| Crystal | Symmetry | Case | Theory | Remark | Activation energy for interstitial diffusion at equilibrium under Ta-rich conditions, referenced to the most stable site [eV] | Activation energy for interstitial diffusion at equilibrium under N-rich conditions, referenced to the most stable site [eV] |
|---|---|---|---|---|---|---|
| TaN (tantalum mononitride) | P6̄2m, #189 | Re impurity, element-rich limits at μi = μi(pure element) or where a vacancy formation energy reaches zero, other compounds neglected | optB86b-vdW on r2SCAN geometries | not checked against measurements; may not be converged with the cell's size; this route is in doubt | 8.24 | 10.92 |